Q: What does DFT-r2SCAN give for CrIr5 [P-62m]?
A: The Cr 3d PDOS at EF (states/eV/Cr atom) is 0.87 and the Ir 5d PDOS at EF (states/eV/Ir atom) is 0.79.

Q: What does DFT-r2SCAN give for Ca2Ge4IrRh3 [No. 115]?
A: The Ca 3d PDOS at EF (states/eV/Ca atom) is 0.19, the Rh 4d PDOS at EF (states/eV/Rh atom) is 0.27, the Ir 5d PDOS at EF (states/eV/Ir atom) is 0.27, the Ge 4s PDOS at EF (states/eV/Ge atom) is 0.035 and the Ge 4p PDOS at EF (states/eV/Ge atom) is 0.19.

Q: What does DFT-r2SCAN give for Mo3Ti2V2 [No. 166]?
A: The Ti 3d PDOS at EF (states/eV/Ti atom) is 0.90, the V 3d PDOS at EF (states/eV/V atom) is 0.98 and the Mo 4d PDOS at EF (states/eV/Mo atom) is 0.54.

Q: What does DFT-r2SCAN give for Fe13Si3 [Amm2]?
A: The Fe 3d PDOS at EF (states/eV/Fe atom) is 0.46 and the Si 3p PDOS at EF (states/eV/Si atom) is 0.16.

Q: What does DFT-r2SCAN give for Hf3ScTi2 [No. 189]?
A: The Sc 3d PDOS at EF (states/eV/Sc atom) is 0.31, the Hf 5d PDOS at EF (states/eV/Hf atom) is 0.60 and the Ti 3d PDOS at EF (states/eV/Ti atom) is 0.63.

Task: estimate the r2SCAN+rVV10 result for AlAuSe2 [No. 11].
Answer: Au 5d PDOS at EF (states/eV/Au atom) 0.064, Al 3p PDOS at EF (states/eV/Al atom) 0.007 and Se 4p PDOS at EF (states/eV/Se atom) 0.061

Q: What does DFT-r2SCAN give for AgGaMg2 [No. 123]?
A: The Ag 4d PDOS at EF (states/eV/Ag atom) is 0.033, the Ga 4s PDOS at EF (states/eV/Ga atom) is 0.12 and the Ga 4p PDOS at EF (states/eV/Ga atom) is 0.48.

Q: What does DFT-r2SCAN give for CsCl-type CoHf?
A: The Hf 5d PDOS at EF (states/eV/Hf atom) is 0.47 and the Co 3d PDOS at EF (states/eV/Co atom) is 0.14.